Simulation summary

| crystal | case | functional | remark | in-plane IR intensity per cell (x + y) [km/mol] |
|---|---|---|---|---|
| (101) surface of α-cristobalite SiO2 with 4.9 Q³ silanols/nm² | band of the antisymmetric In-C stretch of CH3 bonded to In (one mode per cell) at the reacting site after the step Hf-O-H* + InMe3 → Hf-O-InMe2* + CH4 (earlier: HfCl4 binds at O-H and loses Cl as HCl, then H2O replaces the grafted group's Cl with OH, releasing HCl (three times)), supercell cross-section 1.6 nm² | DFT (PBEsol) | not checked against measurements; noisy force constants; the product may have lower forms; rough, from few k-points | 18 |